adlayer of acac on Al/Cu-terminated η2-CuAl(001) (axes b < c < a), 1.23 nm² cell, acac: acetylacetonate; rev-vdW-DF2; eΦ at an adsorbate coverage of 3.2 per nm² 2.55 eV; mean atoms-in-molecules (Bader) net charge per adsorbate at 3.2 per square nanometre -1.14 e; eΦ at an adsorbate coverage of 4.1 per nm² 2.52 eV; mean atoms-in-molecules (Bader) net charge per adsorbate at 4.1 per square nanometre -1.18 e
TiAl3 (space group I4/mmm), V migration by the vacancy mechanism, starting from V on Al's site and a vacancy of Al, whose lowest pair has V moved to Ti's site; PBEsol on r²SCAN geometries (remark: not checked against measurements; a lower, disordered structure isn't counted; an upper bound; activation energies built on it missed their lab check); barrier to migration parallel to the (001) plane 1.20 eV; upper bound on the migration barrier for three-dimensional diffusion 1.52 eV; highest saddle-point energy for solute jumps, relative to the most stable solute–vacancy pair 0.88 eV